wurtzite GaN (P63mc), P on N's site next to interstitial H, charge 0, spin 1/2, about Cs symmetry, nucleus: Ga with 3 N at 1.92 to 1.94 Å, 1 H at 2.09 Å and 1 P at 2.24 Å, 2.09 Å from the atom with the most spin; HSE06 (remark: this charge is never the stable one; the isotropic part lacks core polarization); ⁶⁹Ga isotropic hyperfine coupling 147 MHz; dipolar hyperfine coupling T(⁶⁹Ga) (A∥ = A_iso + 2T) 11.8 MHz